First-principles data

| compound | space group | case | functional | remark | result |
|---|---|---|---|---|---|
| AuLaO2 | Pnnm | +1.5% biaxial strain in the (010) plane | HLE17 | doubtful | mean electron effective mass 8.59 electron masses |
| Ga2Au2La3 | C2/m | - | r2SCAN | - | mean distance from the Au site to its 3 nearest neighbours 2.789 Å |